Simulation summary

compound; symmetry; case; functional; remark; result
Co-Ni-Cu compound CoNi3Cu4; #35; neutral vacant copper site (site 3 of 3), 32-atom supercell; DFT-r2SCAN; -; "density of states within about 0.4 eV of the Fermi level 0.843 states/eV per atom; spin polarisation near the Fermi level -59.44 %; largest spin moment on one atom 2.042 μB"
Nb-Ru-Cu compound NbRuCu4; #216; -; DFT-PBEsol; -; "density of states within about 0.4 eV of the Fermi level 0.599 states/eV per atom; shear modulus (Hill average) 86.45 GPa; Young's modulus (Hill average) 229.0 GPa; elastic constant C11 360.0 GPa; elastic constant C12 146.2 GPa; elastic constant C44 74.98 GPa"
Ru6ZnSi5; C2/m; neutral Si vacancy (site 2 of 3), 24-atom cell; DFT-r2SCAN; -; density of states within about 0.4 eV of the Fermi level 0.560 states/eV per atom
Rh-Sn compound Rh3Sn4; #166; copper atom occupying a rhodium lattice site (next to 2 Rh and 6 Sn), 1 of 12 replaced; DFT-HSE06; -; density of states within about 0.4 eV of the Fermi level 0.312 states/eV per atom
zirconium sulfide (Zr2S); #194; -; GFN1-xTB (tight binding); -; density of states within about 0.4 eV of the Fermi level 4.085 states/eV per atom
NiBi2; Pa-3; Sb substituting for Bi, 1 in 16; DFT-r2SCAN; -; density of states within about 0.4 eV of the Fermi level 0.462 states/eV per atom
Ta-Mo compound Ta7Mo; #10; -; DFT-PBEsol; -; density of states within about 0.4 eV of the Fermi level 1.203 states/eV per atom
Ru-Rh-Al compound Ru3RhAl4; #123; zinc atom occupying an aluminum lattice site (next to 4 Rh and 4 Ru), 1 of 16 replaced; r²SCAN+SOC; -; density of states within about 0.4 eV of the Fermi level 0.580 states/eV per atom
HfTa5C5; C2/m; neutral Ta vacancy (site 1 of 3), 33-atom cell; DFT-r2SCAN; -; density of states within about 0.4 eV of the Fermi level 0.277 states/eV per atom
Ti3Pd2PtGe2Si; Amm2; -; r²SCAN-L; doubtful: the average over energy may be far from the value at the Fermi level itself, and can even change the other way; density of states within about 0.4 eV of the Fermi level 0.651 states/eV per atom
cobalt zinc antimonide (CoZnSb); #216; -; DFT-HSE06; -; density of states within about 0.4 eV of the Fermi level 0.514 states/eV per atom
Sr2CaPt8Pd; C2/m; neutral Sr interstitial, 36-atom cell; DFT-r2SCAN; -; density of states within about 0.4 eV of the Fermi level 0.557 states/eV per atom
Hf4CuSi; P4/mcc; neutral O interstitial, 24-atom cell; SCAN+rVV10; -; density of states within about 0.4 eV of the Fermi level 0.809 states/eV per atom
Ba-Mg-Zn compound BaMg11Zn; #2; neutral zinc antisite on the magnesium site (next to 2 Ba, 9 Mg and 1 Zn), 26-atom supercell; HSE12; -; density of states within about 0.4 eV of the Fermi level 0.366 states/eV per atom
Pt-Pd-Zn compound Pt3Pd2Zn4; #164; -; DFT-r2SCAN; -; density of states within about 0.4 eV of the Fermi level 0.290 states/eV per atom
hafnium platinum selenide (Hf6PtSe2); #157; -; DFT-HSE06; -; density of states within about 0.4 eV of the Fermi level 0.428 states/eV per atom
Sc6Si2Te3Se; #2; neutral selenium antisite on the tellurium site (site 1 of 2), 36-atom supercell; DFT-r2SCAN; -; density of states within about 0.4 eV of the Fermi level 0.365 states/eV per atom
tantalum tungsten vanadium carbide (Ta2W2VC5); #139; neutral vacant tungsten site, 50-atom supercell; DFT-r2SCAN; -; "density of states within about 0.4 eV of the Fermi level 0.383 states/eV per atom; spin polarisation near the Fermi level 3.50 %; net spin moment of the cell 1.34 μB; largest spin moment on one atom 1.058 μB"
Nb-V-Mo compound Nb3V8Mo; #156; -; HSE12s; -; density of states within about 0.4 eV of the Fermi level 0.601 states/eV per atom
Zr-Ti-Ga compound Zr2TiGa2; #12; molybdenum atom occupying a titanium lattice site, 1 of 7 replaced; HSE12; -; density of states within about 0.4 eV of the Fermi level 0.573 states/eV per atom
MgV4GaC2; P-6m2; neutral Ga-on-Mg antisite, 32-atom cell; DFT-PBEsol; -; density of states within about 0.4 eV of the Fermi level 0.579 states/eV per atom
ruthenium zinc gallium germanide (Ru4Zn2GaGe); #123; -; r²SCAN-L; -; density of states within about 0.4 eV of the Fermi level 1.017 states/eV per atom
Pd-Au-In compound PdAu4In; #12; neutral vacant indium site, 36-atom supercell; DFT-r2SCAN; -; density of states within about 0.4 eV of the Fermi level 0.305 states/eV per atom
scandium gallium nitride (Sc6Ga2N); #225; -; DFT-PBEsol; -; density of states within about 0.4 eV of the Fermi level 0.833 states/eV per atom